Computed values

With PBE0-D3(BJ)//ωB97X-D3(BJ), we obtain for GeClI3 + HI → GeI4 + HCl (gas-phase protonolysis) a reaction enthalpy at 298 K of -14.1 kJ/mol.
Calculations on the gas-phase protolysis Rh(acac)(cod) + HN(CH3)2 → Rh(N(CH3)2)(cod) + Hacac (Hacac: acetylacetone (enol), acac: acetylacetonate, cod: 1,5-cyclooctadiene) with r2SCAN-D4//ωB97X-D3(BJ) (remark: the same calculation in ωB97M-V missed its lab check on transition metals' reaction enthalpies) yield a reaction enthalpy at 298 K of 149.4 kJ/mol.
With PBE0-D3(BJ)//ωB97X-D3(BJ), we obtain for the gas-phase oxidative addition MoHCp(CO)2 + CH3CH2I → MoH(C2H5)CpI(CO)2 (remark: the same calculation in ωB97M-V missed its lab check on transition metals' reaction enthalpies) a reaction enthalpy at 298 K of -134.7 kJ/mol.
With PW6B95-D3(BJ)//ωB97X-D3(BJ), we obtain for the gas-phase abstraction MoCp2Cl2 + SiCl3 → MoCp2Cl + SiCl4 (remark: the same calculation in ωB97M-V missed its lab check on transition metals' reaction enthalpies) a reaction enthalpy at 298 K of -162.0 kJ/mol.